{"compound": "HfSnSe2Te2", "space_group": "Pm", "method": "rev-vdW-DF2", "atomic volume [Å³ per atom]": 29.3}
{"compound": "K2ZrTiO6", "space_group": "Cm", "system": "+1.6% uniaxial strain along [100]", "method": "hybrid DFT (HSE06)", "cell parameter a [Å]": 10.81, "b-axis lattice constant [Å]": 4.057, "length of lattice vector c [Å]": 7.070, "D_calc [g/cm³]": 3.860, "mean NN distance [Å]": 1.963, "shortest center-to-vertex distance in the O coordination polyhedron [Å]": 1.438}